DFT results

Calculations on a surface Zr atom (bonded to 6 O and H; 0.8 Å below the adsorbate-free surface's top heavy atom; one of 2 alike) beside reacted trisilylamine (split into SiH3 (on O) and H6NSi2 (on Zr)) on bare (-111) surface of monoclinic ZrO2 (adsorbed at a surface density of 0.75 × 10¹⁴ per cm²) with r2SCAN+rVV10 (remark: other products may be lower) yield a Zr-O bond length (min) of 1.97 Å, a max. Zr-O bond distance of 2.33 Å and a bonded Zr–H distance of 2.27 Å.